formula  system  method  remark  log10 of the desorption rate constant in s⁻¹ (200 °C)  log10 of the desorption rate constant in s⁻¹ (300 °C)  log10 of the desorption rate constant in s⁻¹ (400 °C)
surface-bound Al(CH2CHCH2)(CH3)2 on aluminum-terminated NiAl(100)  -  detailed balance with unit sticking on rev-vdW-DF2  this method missed its lab check on binding energies  -8.9  -3.9  -0.5
CH2CNH adsorbed on Pt(111)  -  detailed balance with unit sticking on rev-vdW-DF2  this method missed its lab check on binding energies  -2.0  1.6  4.0
SiCl3OCH(CH2N(CH3)2)(CH3) on the Ni/Si-terminated (010) surface of NiSi (axes b < a < c)  -  detailed balance with unit sticking on r2SCAN+rVV10//rev-vdW-DF2  the same calculation in rev-vdW-DF2 missed its lab check on binding energies; the surface itself rearranges  2.1  5.0  6.9
SiCl3I on Si/Ti-terminated Ti5Si3(0001)  -  detailed balance with unit sticking on optB88-vdW//rev-vdW-DF2  the same calculation in rev-vdW-DF2 missed its lab check on binding energies; the program warned about an electronic state  -10.2  -5.5  -2.3
AlH2(N(CH3)2) adsorbed on Al/Ru-terminated RuAl(110)  -  detailed balance with unit sticking on RPBE//rev-vdW-DF2  the same calculation in rev-vdW-DF2 missed its lab check on binding energies  -16.5  -10.8  -6.9
Al(Me-amd)I2 adsorbed on Al/Cu-terminated θ-CuAl2(101)  Me-amd: N,N'-dimethylacetamidinate  detailed balance with unit sticking on optB88-vdW//rev-vdW-DF2  the same calculation in rev-vdW-DF2 missed its lab check on binding energies  1.1  4.3  6.5
SiCl3I adsorbed on Si-terminated Mo5Si3(110)  -  detailed balance with unit sticking on r2SCAN+rVV10//rev-vdW-DF2  the same calculation in rev-vdW-DF2 missed its lab check on binding energies  10.3  11.3  11.9
atomic Br adsorbed on Sc/Si-terminated ScSi(010) (axes c < a < b)  -  detailed balance with unit sticking on RPBE//rev-vdW-DF2  the same calculation in rev-vdW-DF2 missed its lab check on binding energies  -28.1  -20.8  -15.7
NiCp(NO) adsorbed on Al-terminated Ni2Al3(10-11)  -  detailed balance with unit sticking on optB88-vdW//rev-vdW-DF2  the same calculation in rev-vdW-DF2 missed its lab check on binding energies; some starts fell apart, so it may be short-lived  -19.4  -13.0  -8.6
CuCl adsorbed on Al/Cu-terminated η2-CuAl (001) (b < c < a axis convention)  -  detailed balance with unit sticking on optB88-vdW//rev-vdW-DF2  the same calculation in rev-vdW-DF2 missed its lab check on binding energies  -21.2  -14.7  -10.2
atomic Cl adsorbed on Al-terminated D023-ZrAl3(110)  -  detailed balance with unit sticking on r2SCAN+rVV10//rev-vdW-DF2  the same calculation in rev-vdW-DF2 missed its lab check on binding energies  -29.8  -22.1  -16.7
Ni(PF3)4 adsorbed on Si-terminated NiSi2(111)  -  detailed balance with unit sticking on r2SCAN+rVV10//rev-vdW-DF2  the same calculation in rev-vdW-DF2 missed its lab check on binding energies  11.6  12.4  13.0